Calculated properties

Within r2SCAN+rVV10, the (110) surface of Ni5Cu in P4/mmm (6.9 Å film) is found to have a vacuum work function of 4.92 eV.
a Fe5 O8(100) slab in #12 (14.3 Å thick film) was studied in r2SCAN meta-GGA, where its vacuum work function equals 4.40 eV.
Within GGA-PBEsol, an Au1 Ge2 Zr1(101) slab in #129 (14.4 Å thick film) is found to have a vacuum work function of 4.84 eV.
Within GGA-PBEsol, a Ge1 S1 Se1 Sn1(100) slab in #59 (6.0 Å thick film) (remark: doubtful) is found to have a vacuum work function of 4.26 eV.
Within HISS, a Ca1 Pd2 Sc2(100) slab in #127 (3.9 Å thick film) is found to have a vacuum work function of 3.32 eV.
The (101) surface of La5Ga4Al in P4/mmm (10.9 Å film) was studied in GGA-PBEsol, where its vacuum work function equals 3.23 eV.
an Al3 Co1 Cu1 Ni1(110) slab in #99 (4.1 Å thick film) was studied in r2SCAN meta-GGA (remark: doubtful), where its vacuum work function equals 4.77 eV.
Within HISS, a Pd1 Si1 Ti1(001) slab in #62 (14.7 Å thick film) (remark: doubtful) is found to have a vacuum work function of 4.02 eV.
Within GGA-PBEsol, an Ag4 Al3(100) slab in #71 (7.6 Å thick film) is found to have a vacuum work function of 4.28 eV.
an Al2 In1 Ir2 Ni1 Ti3(010) slab in #38 (18.7 Å thick film) was studied in HSE12s, where its vacuum work function equals 4.30 eV.
The (100) surface of HfSe in I41md (7.0 Å film) was studied in HSE06 hybrid DFT (remark: doubtful), where its vacuum work function equals 4.29 eV.
a Co1 Hf1 Mn1 Nb1(110) slab in #216 (8.7 Å thick film) was studied in optB88-vdW (remark: doubtful), where its vacuum work function equals 3.97 eV.